Simulation summary

The band of the Si-O stretch of OH bonded to Si (mixed with the motion of the slab's own bonds; the higher in wavenumber of 2 such; 2 modes per cell) at the reacting site before the step O-HfCl3* + HCOOH → O-HfCl2(O2CH)* + HCl (earlier: HfCl4 binds at O-H and loses Cl as HCl) on SiO2(101) (α-cristobalite, 4.9 single silanols/nm²) (A_cell = 1.6 nm²) was studied in r²SCAN+rVV10, where its average length of the bonds undergoing the stretching vibration equals 1.615 Å, its Cartesian interatomic force constant along the bond equals 28.7 eV/Å² and its assigned motion's contribution to the vibrational band equals 70 %.
The band of the Ga-O stretch of OH bonded to Ga (one mode per cell) at the reacting site after the step O-H* + O-ZnEt* → (O)2Zn* + C2H6 (earlier: ZnEt2 binds at O-H and loses Et as C2H6) on amorphous InGaZnO4 with 6.9 OH per nm² (1.2 nm² cell) was studied in DFT-PBEsol (remark: one small patch, and a learned potential made the glass; the product may have lower forms), where its average length of the bonds undergoing the stretching vibration equals 1.827 Å.
Within r²SCAN+rVV10, the band of the Hf-N stretch of N bonded to two C and Hf (mixed with the rock of CH3 bonded to N; one mode per cell) at the reacting site after the step N-H* + Hf(NMe2)4 → N-Hf(NMe2)3* + HNMe2 on β-Si3N4(0001) with NH2 and NH coverages of 6.0 and 6.0 nm⁻² (A_cell = 1.5 nm²) (remark: the product may have lower forms) is found to have an average length of the bonds undergoing the stretching vibration of 2.058 Å and a Cartesian interatomic force constant along the bond of 15.4 eV/Å².
The band of the antisymmetric Al-F stretch of F bonded to two Al (one mode per cell) on amorphous Al2O3 with a surface fluorine concentration of 7.2 at./nm² (A_cell = 1.1 nm²) was studied in r²SCAN+rVV10 (remark: one small patch, and a learned potential made the glass), where its average length of the bonds undergoing the stretching vibration equals 1.781 Å and its Cartesian interatomic force constant along the bond equals 10.0 eV/Å².